Simulation summary

When neutral Pt_Cu in ZnCuPt2 (I4/mmm, tetragonal) (vs. pure elements, 32 atoms/cell) is calculated with DFT-r2SCAN, the E_form is 0.62 eV.

When neutral O_i in ordered Sn0.4Ge0.6 (Cm, monoclinic) (30-atom simulation cell, Sn-rich chemical potentials) is calculated with DFT-PBEsol, the E_form is -1.78 eV.

When a neutral Sr vacancy in SrAlVO5 (C2/c) (32-atom cell, from the pure elements) is calculated with DFT-r2SCAN, the E_form is 9.52 eV.

We ran DFT-r2SCAN on neutral Va_Mn (site 2 of 2) in AuMn4C2As (P-6m2, hexagonal) (vs. pure elements, 32 atoms/cell) and found that its E_form is 2.51 eV.

When neutral Se_S (site 2 of 4) in Zn3MgS2Se2 (P3m1, trigonal) (vs. pure elements, 64 atoms/cell) is calculated with DFT (LDA) (remark: doubtful: it includes the strain energy of another functional's geometry), the E_form is 0.47 eV.

We ran SevenNet-l3i5 (machine-learned potential) on neutral Nb_Al in AlCr3Nb2 (R-3m, rhombohedral) (vs. pure elements, 24 atoms/cell) and found that its E_form is 1.31 eV.

When neutral Cu_Rh (next to 1 Cu, 8 Hf and 5 Rh) in CuRh4Hf5 (P4/mmm, tetragonal) (vs. pure elements, 40 atoms/cell) is calculated with DFT-PBEsol, the E_form is 1.35 eV.

We ran DFT-PBEsol on neutral Ta_Nb in Mo2Nb2TaSi10 (Fmmm, orthorhombic) (vs. pure elements, 45 atoms/cell) and found that its E_form is 0.17 eV.

When a neutral P vacancy in Ga2NP (P-4m2) (32-atom cell, from the pure elements) is calculated with DFT-r2SCAN, the E_form is 2.70 eV.

When a neutral Ti interstitial in HfTiAsP (P63mc) (32-atom cell, from the pure elements) is calculated with DFT-HSE06 (remark: doubtful: it includes the strain energy of another functional's geometry), the E_form is 1.64 eV.

When neutral Va_Ge in Rh4FeMg2Ge (P4/mmm, tetragonal) (vs. pure elements, 32 atoms/cell) is calculated with DFT-r2SCAN, the E_form is 3.99 eV.

When neutral Va_Sb in GaSb (R-3m, rhombohedral) (28-atom simulation cell, Ga-rich chemical potentials) is calculated with DFT (LDA) (remark: doubtful: it includes the strain energy of another functional's geometry), the E_form is 2.41 eV.